Simulation summary

amorphous InGaZnO4 of low density (5.53 g/cm³), Zn atom (bonded to 4 O; 3.88 Å from the defect) at interstitial H (charge -1; as H on metal; nearest metals Zn at 1.6 Å, Zn at 1.7 Å, In at 2.3 Å, Ga at 3.3 Å and Zn at 3.5 Å) by r²SCAN (remark: such values missed their lab check; a learned potential made the glass; usually not the lowest form at this charge; the sign means little, as η is near 1) -> quadrupole coupling C_Q of ⁶⁷Zn 18.1 MHz, field-gradient asymmetry η 0.91